DFT results

rev-vdW-DF2 run on otherwise bare Si(001)-2×1, band of the Si-H stretch of SiH bonded to Ge and two Si (one mode per cell) at the reacting site after the step SiH2* → SiH* + H* (bridging neighbouring atoms of two dimers in one row (Si and Ge)), 2.4 nm² per periodic cell (remark: the product may have lower forms) finished: ω_harm = 1990 cm-1